Calculated properties

Compound, Space group, Case, Theory, Remark, Result
trigonal ordered Fr3TeSe0.5S0.5, No. 143, -, PBEsol, -, mean electronic relative permittivity 4.578; long-wavelength refractive index (mean over directions) 2.140
full-Heusler ScCo2Sn, -, at 10 GPa, PET-OMat-S (machine-learned potential), -, lowest optical phonon at the zone centre (negative if imaginary) 204.7 cm⁻¹
hexagonal CaPt3Cu2, No. 191, -, PBEsol, -, "resistivity times mean free path, ρλ (along c) 15.04 10⁻¹⁶ Ω m²; Poisson's ratio (Hill average) 0.307; longitudinal speed of sound in a polycrystal 4.529 km/s; transverse speed of sound in a polycrystal 2.389 km/s; elastic Debye temperature 311.5 K"
tetragonal SrAl2Te4, No. 97, constrained to the CaAl2Te4 lattice, AM05, -, theoretical smallest direct gap 1.525 eV
tetragonal MoTaN, No. 129, constrained to the ZrTaN lattice, r²SCAN, -, theoretical band gap 0.0 eV
Be4CdTe5, I-4m2, -, PET-OMat-S (machine-learned potential), -, elastic constant C44 36.35 GPa; Poisson's ratio (Hill average) 0.251; longitudinal speed of sound in a polycrystal 4.168 km/s; transverse speed of sound in a polycrystal 2.404 km/s; elastic Debye temperature 271.4 K
tetragonal TiAg2Sb, No. 123, -, PBEsol, -, "resistivity times mean free path, ρλ (mean over directions) 14.87 10⁻¹⁶ Ω m²; resistivity times mean free path, ρλ (in the basal plane) 11.54 10⁻¹⁶ Ω m²; resistivity times mean free path, ρλ (along c) 35.23 10⁻¹⁶ Ω m²; Poisson's ratio (Hill average) 0.328; longitudinal speed of sound in a polycrystal 4.412 km/s; transverse speed of sound in a polycrystal 2.235 km/s"
trigonal Ru3Cu2Ag, No. 156, -, LDA+SOC, -, density of states within about 0.2 eV of the Fermi level 1.076 states/eV per atom; largest spin moment on one atom 0.001 μB
monoclinic ordered In0.75Ga0.25P0.5Sb0.5, No. 8, -, PBEsol, without LO-TO splitting, top optical phonon 317 cm⁻¹
monoclinic PdAuZn, No. 8, -, PET-OMat-S (machine-learned potential), -, volume 16 Å³ per atom
cubic Sr6ZrO8, No. 225, at 2 GPa, r²SCAN, -, theoretical band gap 4.4 eV
trigonal ZrSnSe3Te, No. 156, -, r²SCAN+rVV10, without LO-TO splitting, top optical phonon 246 cm⁻¹
tetragonal LaPdIrGe2, No. 119, -, SevenNet-0 (machine-learned potential), -, bulk modulus 111 GPa
Hg4SeTe3, I-42m, -, r²SCAN+D3(BJ)-ATM, -, volume 33 Å³ per atom
trigonal AgInTe2, No. 156, -, LDA, -, density of states within about 0.2 eV of the Fermi level 0.193 states/eV per atom
trigonal Co3Al2Ga, No. 164, -, PBEsol, -, volume 11 Å³ per atom